DFT results

CsLuTe2 [I4/mcm]
functional: HSE06 hybrid DFT
theoretical band gap: 2.64 eV

Lu3CuBS6Cl [P6_3mc]
functional: r2SCANh
theoretical band gap: 2.55 eV

K3AlSb2O6 [P-3m1]
functional: r2SCAN meta-GGA
theoretical band gap: 2.86 eV

Mo(OH)3 [R3c]
functional: r2SCAN+U+rVV10
theoretical band gap: 3.74 eV

ScZrBr4F2 [Cmmm]
functional: HSE06 hybrid DFT
theoretical band gap: 1.27 eV

CuAlGeS4 [Imma]
functional: HSE06 hybrid DFT
theoretical band gap: 0.98 eV

Bi4Te3Se3 [R3m], start: r²SCAN
functional: GW (G0W0@r2SCAN)
theoretical band gap: 0.67 eV

CuAuCl4 [P2/c]
functional: HSE06 hybrid DFT
theoretical band gap: 0.85 eV